Task: estimate the HSE06+D3 result for RhGaBr6 (C2).
Answer: density 4.859 g/cm³, mean distance to the nearest neighbour 2.479 Å, lattice constant a 6.380 Å, lattice constant b 11.04 Å, lattice constant c 6.642 Å and β of the conventional cell 107.8 °